Calculated properties

Formula	Space group	Functional	Result
monoclinic K<sub>4</sub>IrO<sub>4</sub>	C2/m	r2SCAN meta-GGA	enthalpy of formation -1.4 eV atom⁻¹
monoclinic HfTeO<sub>5</sub>	C2/c	HSE06, with r²SCAN's spin-orbit correction	theoretical photodiode band gap 3.90 eV